Calculated properties

Within ωB97X-D3(BJ), the initial complex of ZrH₂Cl₂ with SiH₄ on the gas-phase ligand-exchange pathway to ZrH₃Cl + SiH₃Cl (spin-zero state) is found to have a zirconium–chlorine distance for the bond that the reaction cleaves of 2.33 angstrom, a Mayer bond order of the reaction's scissile Zr–Cl bond of 1.09, a silicon–hydrogen distance for the bond that the reaction cleaves of 1.50 angstrom, a Mayer bond order of the reaction's scissile Si–H bond of 0.77, a d(Zr–H) for the bond formed by the reaction of 2.24 angstrom and a MBO of the Zr–H bond that forms in the reaction of 0.16.

Within LC-ωPBE-D3(BJ)/SMD//B3LYP-D4, the breaking of the Si-Ge bond in a cluster model of SiGe, SiF₃-Ge(SiH₃)₃, on reaction with F⁻ in the aqueous phase (3 extra explicit H2O, [etchant] = 1 M, associative pathway) (remark: this method missed its lab check) is found to have a Gibbs free energy of TS5 (H transfer) relative to the separated reactants at 25 °C of 4.1 kJ/mol and a G(product complex) − G(separated reactants) at 25 °C of -94.7 kJ/mol.

the aqueous [Y(C₂H₄NO₂)₂(H₂O)₄]⁺ ion (dodecahedral, singlet, ligand bound by 2 amine N and 2 carboxyl O; ligand, in any protonation state: glycinate) was studied in B3LYP-D4/C-PCM with no outer waters, where its Y–O_carboxyl bond distance equals 2.300 angstrom, its minimum Y–N(amine) bond distance equals 2.502 angstrom, its longest bond from Y to a ligand amine N equals 2.508 angstrom, its minimum Y–O(H2O) bond distance equals 2.424 angstrom and its longest Y–O(aqua) distance equals 2.448 angstrom.

an O vacancy near the interface of SiO₂ on the polar faces of Al₀.₂₅Ga₀.₇₅N (1.8 Å on the SiO₂ side of interface 2 (N-face Al₀.₂₅Ga₀.₇₅N(0001̄)/a-SiO₂), 1 Ga + 1 Si coordinated site) was studied in HSE06 (remark: one site in one model; the defect moves or rebonds away from this site; not converged with the cell's size; this method missed its lab check), where its trap energy E_T − E_V for the +2/0 transition, with respect to the Al₀.₂₅Ga₀.₇₅N valence band equals 2.19 eV, its E_c − E(+2/0), Al₀.₂₅Ga₀.₇₅N equals 1.53 eV, its (+2/0) charge transition level above the VBM of amorphous SiO₂ equals 3.05 eV and its separation between the amorphous SiO₂ conduction-band edge and the +2/0 trap level, E_C − E_t equals 4.42 eV.